Computed values

formula & symmetry & system & theory & energy relative to the unstrained cell [meV/atom] & mean in-plane stress, positive in tension [GPa] \\
\hline
Ge4 Si3 Sn1 & Pmm2, #25 & biaxial ε∥ = -3%, (001) plane & PET-OMat-S (machine-learned potential) & 15.95 & -3.745 \\